DFT results

Formula; System; Functional; Remark; Result
amorphous In-Ga-Zn oxide (In:Ga:Zn = 1:1:2); "O atom (neighbours Zn at 1.92 Å (which has 4 O), In at 2.13 Å (5 O), Ga at 2.16 Å (4 O), In at 2.21 Å (6 O); 2.45 Å from the defect) at an O vacancy (charge 0; the missing O was bonded to 2 Ga and 1 Zn; nearest metals Ga at 1.6 Å, Ga at 1.6 Å, Zn at 2.4 Å, Zn at 3.2 Å and Zn at 3.6 Å), 1 eV broadening, energy scale calibrated to ZnO's measured peak"; r2SCAN with a full core hole; "such values missed their lab check; a learned potential made the glass"; "E_onset (O K-edge, σ = 0.25 Mb) 531.94 eV; O K-edge absorption centroid position in the 528–548 eV window 538.30 eV; O K-edge XAS peak position (1st of 2 peaks) 533.4 eV; position of the 2nd of 2 oxygen K-edge absorption peaks 538.7 eV"
amorphous phase of InGaZnO₄ (270 K/ps quench); "O atom (neighbours Ga at 1.87 Å (which has 4 O), Ga at 2.04 Å (5 O), Zn at 2.24 Å (5 O), In at 2.25 Å (6 O), Zn at 2.48 Å (3 O); 3.72 Å from the defect) at an O vacancy (charge 0; the missing O was bonded to 1 In and 2 Zn; nearest metals Zn at 1.4 Å, In at 1.7 Å, Zn at 1.8 Å, In at 3.2 Å and Zn at 3.5 Å), 1 eV broadening applied, energy calibrant: measured ZnO peak"; r2SCAN with a full core hole; "such values missed their lab check; a learned potential made the glass; the structure isn't a minimum in HSE06"; "E_onset (O K-edge, σ = 0.25 Mb) 532.23 eV; O K-edge absorption centroid position in the 528–548 eV window 538.48 eV; O K-edge XAS peak position (1st of 2 peaks) 534.7 eV; position of the 2nd of 2 oxygen K-edge absorption peaks 538.8 eV"
amorphous indium-zinc oxide (1:1 In:Zn); O atom (neighbours In at 2.08 Å (which has 5 O), In at 2.11 Å (5 O), In at 2.28 Å (6 O), In at 2.49 Å (6 O)), defect-free quenched configuration #1, spectral broadening 1 eV, measured ZnO peak used as the energy calibration standard; LAK with a full core hole on r2SCAN geometries; "such values missed their lab check; a learned potential made the glass"; "E_onset (O K-edge, σ = 0.25 Mb) 531.21 eV; O K-edge absorption centroid position in the 528–548 eV window 538.13 eV; O K-edge XAS peak position (1st of 4 peaks) 532.8 eV; position of the 2nd of 4 oxygen K-edge absorption peaks 534.8 eV; O K-edge absorption peak energy (3rd of 4 peaks) 537.9 eV; energy of the 4th of 4 peaks in the oxygen K-edge X-ray absorption spectrum 540.0 eV"
amorphous indium-gallium oxide (3:1 In:Ga); "O atom (neighbours In at 2.15 Å (which has 5 O), In at 2.16 Å (5 O), In at 2.30 Å (6 O), In at 2.33 Å (6 O); 1.95 Å from the defect) at an O vacancy (charge +2; the missing O was bonded to 4 In; nearest metals In at 2.0 Å, In at 2.2 Å, In at 2.3 Å, In at 3.0 Å and Ga at 3.2 Å), 1 eV broadening applied, energy calibrant: measured ZnO peak"; r2SCAN with a full core hole; "such values missed their lab check; a learned potential made the glass"; "E_onset (O K-edge, σ = 0.25 Mb) 531.07 eV; O K-edge absorption centroid position in the 528–548 eV window 538.29 eV; O K-edge XAS peak position (1st of 4 peaks) 532.5 eV; position of the 2nd of 4 oxygen K-edge absorption peaks 539.5 eV; O K-edge absorption peak energy (3rd of 4 peaks) 544.5 eV; energy of the 4th of 4 peaks in the oxygen K-edge X-ray absorption spectrum 546.8 eV"
amorphous In-Ga-Zn oxide (In:Ga:Zn = 5:1:3); O atom (neighbours Zn at 1.94 Å (which has 4 O), In at 2.16 Å (6 O), In at 2.17 Å (6 O), In at 2.23 Å (6 O)), defect-free, quenched sample 4, 1 eV broadening, energy scale calibrated to ZnO's measured peak; r2SCAN with a full core hole; "such values missed their lab check; a learned potential made the glass"; "E_onset (O K-edge, σ = 0.25 Mb) 532.18 eV; O K-edge absorption centroid position in the 528–548 eV window 538.03 eV; O K-edge XAS peak position (1st of 2 peaks) 534.0 eV; position of the 2nd of 2 oxygen K-edge absorption peaks 538.8 eV"
amorphous indium gallium zinc oxide with an atomic ratio of In:Ga:Zn = 5:1:6; "O atom (of a hydroxyl; neighbours Zn at 1.94 Å (which has 4 O), Zn at 2.22 Å (5 O), In at 2.26 Å (6 O); H at 0.991 Å; 0.99 Å from the defect) at interstitial H (charge +1; as a hydroxyl; nearest metals Zn at 2.2 Å, Zn at 2.3 Å, Zn at 2.4 Å, In at 2.8 Å and In at 2.9 Å), 1 eV broadening applied, energy calibrant: measured ZnO peak"; LAK with a full core hole on r2SCAN geometries; "such values missed their lab check; a learned potential made the glass"; "E_onset (O K-edge, σ = 0.25 Mb) 533.51 eV; O K-edge absorption centroid position in the 528–548 eV window 539.35 eV; O K-edge XAS peak position (1st of 2 peaks) 538.3 eV; position of the 2nd of 2 oxygen K-edge absorption peaks 544.0 eV"
amorphous indium-zinc oxide (1:3 In:Zn); O atom (neighbours Zn at 1.97 Å (which has 5 O), Zn at 1.98 Å (4 O), Zn at 2.02 Å (5 O), In at 2.21 Å (6 O)), defect-free quenched configuration #1, spectral broadening 1 eV, measured ZnO peak used as the energy calibration standard; LAK with a full core hole on r2SCAN geometries; "such values missed their lab check; a learned potential made the glass"; "E_onset (O K-edge, σ = 0.25 Mb) 531.78 eV; O K-edge absorption centroid position in the 528–548 eV window 538.47 eV; O K-edge XAS peak position (1st of 5 peaks) 533.6 eV; position of the 2nd of 5 oxygen K-edge absorption peaks 535.9 eV; O K-edge absorption peak energy (3rd of 5 peaks) 537.2 eV; energy of the 4th of 5 peaks in the oxygen K-edge X-ray absorption spectrum 540.3 eV"
amorphous indium gallium zinc oxide with an atomic ratio of In:Ga:Zn = 2:1:1; O atom (neighbours Ga at 1.91 Å (which has 5 O), In at 2.05 Å (5 O), In at 2.25 Å (6 O), In at 2.36 Å (6 O)), defect-free quenched configuration #3, spectral broadening 1 eV, measured ZnO peak used as the energy calibration standard; LAK with a full core hole on r2SCAN geometries; "such values missed their lab check; a learned potential made the glass"; "E_onset (O K-edge, σ = 0.25 Mb) 531.31 eV; O K-edge absorption centroid position in the 528–548 eV window 538.97 eV; O K-edge XAS peak position (1st of 4 peaks) 534.8 eV; position of the 2nd of 4 oxygen K-edge absorption peaks 537.8 eV; O K-edge absorption peak energy (3rd of 4 peaks) 539.9 eV; energy of the 4th of 4 peaks in the oxygen K-edge X-ray absorption spectrum 547.2 eV"
amorphous indium gallium zinc oxide with an atomic ratio of In:Ga:Zn = 1:1:4; O atom (neighbours Ga at 1.84 Å (which has 4 O), Zn at 1.91 Å (4 O), Zn at 1.94 Å (4 O)), defect-free quenched configuration #4, spectral broadening 1 eV, measured ZnO peak used as the energy calibration standard; r2SCAN with half a core hole; "such values missed their lab check; a learned potential made the glass"; "E_onset (O K-edge, σ = 0.25 Mb) 532.06 eV; O K-edge absorption centroid position in the 528–548 eV window 538.94 eV; O K-edge XAS peak position (1st of 2 peaks) 537.1 eV; position of the 2nd of 2 oxygen K-edge absorption peaks 543.5 eV"
Ga₂O₃ in the amorphous phase; "O atom (neighbours Ga at 1.86 Å (which has 5 O), Ga at 1.89 Å (4 O), Ga at 1.91 Å (5 O); 2.31 Å from the defect) at an O vacancy (charge +2; the missing O was bonded to 4 Ga; nearest metals Ga at 1.9 Å, Ga at 2.1 Å, Ga at 2.4 Å, Ga at 2.6 Å and Ga at 3.1 Å), 1 eV broadening applied, energy calibrant: measured ZnO peak"; r2SCAN with half a core hole; "such values missed their lab check; a learned potential made the glass"; "E_onset (O K-edge, σ = 0.25 Mb) 533.19 eV; O K-edge absorption centroid position in the 528–548 eV window 539.44 eV; O K-edge XAS peak position (1st of 3 peaks) 535.3 eV; position of the 2nd of 3 oxygen K-edge absorption peaks 537.9 eV; O K-edge absorption peak energy (3rd of 3 peaks) 546.0 eV"
amorphous indium gallium zinc oxide with an atomic ratio of In:Ga:Zn = 1:3:6; O atom (neighbours Ga at 1.87 Å (which has 4 O), Zn at 1.95 Å (4 O), Zn at 2.10 Å (4 O), Zn at 2.11 Å (4 O)), defect-free quenched configuration #4, spectral broadening 1 eV, measured ZnO peak used as the energy calibration standard; r2SCAN with half a core hole; "such values missed their lab check; a learned potential made the glass"; "E_onset (O K-edge, σ = 0.25 Mb) 532.35 eV; O K-edge absorption centroid position in the 528–548 eV window 539.07 eV; O K-edge XAS peak position (1st of 3 peaks) 534.8 eV; position of the 2nd of 3 oxygen K-edge absorption peaks 538.3 eV; O K-edge absorption peak energy (3rd of 3 peaks) 544.1 eV"
amorphous In-Ga-Zn oxide (In:Ga:Zn = 1:2:1); "O atom (neighbours Ga at 1.84 Å (which has 4 O), Ga at 1.86 Å (4 O), Zn at 1.89 Å (4 O); 2.48 Å from the defect) at an O vacancy (charge +2; the missing O was bonded to 3 Ga; nearest metals Ga at 2.5 Å, Ga at 2.7 Å, Ga at 3.3 Å, Zn at 3.3 Å and Zn at 3.4 Å), 1 eV broadening, energy scale calibrated to ZnO's measured peak"; LAK with a full core hole on r2SCAN geometries; "such values missed their lab check; a learned potential made the glass; includes a lasting rearrangement of the glass"; "E_onset (O K-edge, σ = 0.25 Mb) 532.73 eV; O K-edge absorption centroid position in the 528–548 eV window 538.77 eV; O K-edge XAS peak position (1st of 3 peaks) 536.2 eV; position of the 2nd of 3 oxygen K-edge absorption peaks 538.3 eV; O K-edge absorption peak energy (3rd of 3 peaks) 543.7 eV"
amorphous indium gallium zinc oxide with an atomic ratio of In:Ga:Zn = 3:1:1; O atom (neighbours Ga at 1.95 Å (which has 5 O), In at 2.12 Å (6 O), In at 2.18 Å (6 O), In at 2.18 Å (6 O)), defect-free quenched configuration #3, spectral broadening 1 eV, measured ZnO peak used as the energy calibration standard; LAK with a full core hole on r2SCAN geometries; "such values missed their lab check; a learned potential made the glass"; "E_onset (O K-edge, σ = 0.25 Mb) 532.32 eV; O K-edge absorption centroid position in the 528–548 eV window 538.72 eV; O K-edge XAS peak position (1st of 2 peaks) 534.1 eV; position of the 2nd of 2 oxygen K-edge absorption peaks 539.3 eV"
amorphous In-Ga-Zn oxide (In:Ga:Zn = 1:3:2); O atom (neighbours Ga at 1.81 Å (which has 4 O), Zn at 1.96 Å (4 O), In at 2.11 Å (5 O)), defect-free, quenched sample 2, 1 eV broadening, energy scale calibrated to ZnO's measured peak; LAK with a full core hole on r2SCAN geometries; "such values missed their lab check; a learned potential made the glass"; "E_onset (O K-edge, σ = 0.25 Mb) 532.13 eV; O K-edge absorption centroid position in the 528–548 eV window 538.71 eV; O K-edge XAS peak position (1st of 3 peaks) 534.3 eV; position of the 2nd of 3 oxygen K-edge absorption peaks 535.9 eV; O K-edge absorption peak energy (3rd of 3 peaks) 538.0 eV"
amorphous indium gallium zinc oxide with an atomic ratio of In:Ga:Zn = 4:2:3; "O atom (neighbours In at 2.08 Å (which has 4 O), In at 2.09 Å (5 O), In at 2.21 Å (6 O); 2.28 Å from the defect) at an O vacancy (charge +2; the missing O was bonded to 4 In; nearest metals In at 2.3 Å, In at 2.3 Å, In at 2.6 Å, In at 2.6 Å and In at 3.3 Å), 1 eV broadening applied, energy calibrant: measured ZnO peak"; r2SCAN with half a core hole; "such values missed their lab check; a learned potential made the glass"; "E_onset (O K-edge, σ = 0.25 Mb) 531.04 eV; O K-edge absorption centroid position in the 528–548 eV window 538.24 eV; O K-edge XAS peak position (1st of 2 peaks) 532.7 eV; position of the 2nd of 2 oxygen K-edge absorption peaks 538.8 eV"
amorphous In-Ga-Zn oxide (In:Ga:Zn = 2:1:2); O atom (neighbours Ga at 1.85 Å (which has 4 O), Ga at 1.92 Å (5 O), Zn at 1.99 Å (4 O)), defect-free, quenched sample 3, 1 eV broadening, energy scale calibrated to ZnO's measured peak; LAK with a full core hole on r2SCAN geometries; "such values missed their lab check; a learned potential made the glass"; "E_onset (O K-edge, σ = 0.25 Mb) 532.20 eV; O K-edge absorption centroid position in the 528–548 eV window 538.82 eV; O K-edge XAS peak position (1st of 4 peaks) 534.6 eV; position of the 2nd of 4 oxygen K-edge absorption peaks 536.5 eV; O K-edge absorption peak energy (3rd of 4 peaks) 540.7 eV; energy of the 4th of 4 peaks in the oxygen K-edge X-ray absorption spectrum 546.5 eV"